Simulation summary

Formula & Symmetry & experimental value & Method & Formation energy [eV per atom] \\
\hline
Ca6 Cu2 Sn1 & No. 71 & - & r2SCAN & -0.3 \\
Br6 Ca1 Cs2 Pu1 & No. 225 & - & r²SCAN+U & -2.1 \\
Ag2 Al1 Zn8 & No. 12 & - & r2SCAN & 0.0 \\
B2 F1 O4 Sb1 & No. 145 & - & r2SCAN & -2.3 \\
Al2 Cr1 Cu1 Rh4 & No. 123 & - & r2SCAN & -0.6 \\
Ga1 In3 Sr2 Zn4 & No. 115 & - & r2SCAN & -0.4 \\
Ag3 Br6 Cl2 Mo1 & No. 12 & - & r²SCAN+U+rVV10 & -0.6 \\
F2 K4 O1 & No. 55 & - & r2SCAN & -2.1 \\
Cu1 Mn2 Pt3 & No. 47 & - & r2SCAN & -0.6 \\
Au3 Ba3 In8 & No. 12 & - & r2SCAN & -0.5 \\
HfPd2Au6 & C2/m & - & r2SCAN & -0.3 \\
C1 N1 Ti6 & No. 12 & - & r2SCAN & -0.8 \\
Co1 Cu2 O24 P6 Ti3 & No. 1 & - & r²SCAN+U & -2.4 \\
Cl6 Sc1 Sr1 Tl1 & No. 163 & - & r²SCAN+rVV10 & -2.3 \\
copper(I) sulfide (Cu2S) & No. 166 & Cu2S (orthorhombic): formation enthalpy = -79.5 kJ/mol (298 K) & r2SCAN & -0.1 \\
Ge2 Ir2 U1 & No. 129 & - & r2SCAN & -0.7 \\